Computed values

compound, symmetry, system, functional, remark, result
FeCoMnNi, P2/m, lattice fixed to that of FeCoPtNi, GGA-PBEsol, -, calculated band gap 0.00 eV
CaMgSb, I4/mmm, -, MACE-MPA-0 (machine-learned potential), -, volume per atom 27.6 Å³ per atom
Fe2PdNi6, C2/m, -, EAM (force field), without LO-TO splitting, maximum zone-center phonon frequency (no LO-TO splitting) 286 cm-1
Ti5C6, Cmmm, -, r²SCAN, -, calculated band gap 0.00 eV
Y6MoO12, R-3, -, MACE-MPA-0+D3(BJ) (machine-learned potential), -, Hill shear modulus 63.84 GPa; aggregate Young's modulus Y (VRH) 166.7 GPa; elastic stiffness coefficient c11 221.9 GPa; elastic stiffness coefficient c12 113.5 GPa; elastic stiffness coefficient c13 89.55 GPa; elastic stiffness coefficient c33 255.6 GPa
MnFeCo3Ni3, C2/m, -, HSE, -, total magnetic moment per atom 1.86 μ_B/atom
AlGaN2, P3m1, -1.2% [0001] uniaxial strain, GGA-PBEsol, -, hole eff. mass (directional harmonic avg.) 0.556 m_0; energy difference ΔE with respect to the unstrained lattice 1.718 meV per atom; stress along the uniaxial loading direction (positive for tension) -4.078 GPa
Ag2MnSeO6, R3, -, PBE0-1/3, -, highest spin magnetic moment among all atomic sites 3.020 Bohr magnetons; median optical excitation energy 8.522 eV
HfNb2N, P4/nmm, -, PET-OMAD-S (machine-learned potential), -, frequency of the lowest Γ-point optical mode (negative values denote imaginary frequencies) 64.16 cm-1
MoRuIrO6, P3m1, -1.2% biaxial strain in the (0001) plane, LDA, -, total magnetic moment per atom 0.19 μ_B/atom
MoIr8, I4/mmm, -, SevenNet-0 (machine-learned potential), -, volume per atom 14.7 Å³ per atom
RbLi2BrCl2, Immm, -1.6% uniaxial strain along [010], GGA-PBEsol, doubtful, hole eff. mass (directional harmonic avg.) 1.095 m_0
CaCu3Si2, C2/m, -, SevenNet-0 (machine-learned potential), -, bulk modulus 85 GPa
Na2SnS2Te, Imm2, -, PBEsol+D3(BJ)-ATM, doubtful, hole eff. mass (directional harmonic avg.) 0.736 m_0
In4Se5S3, Cm, "ordered, space group Cm, 40% unlike pairs", r2SCAN+D3(BJ), -, E_f -0.56 eV/atom
HfSi2O6, C2, -, r²SCAN, -, mean distance d_avg of the 4 nearest atoms from the Hf site 1.933 Å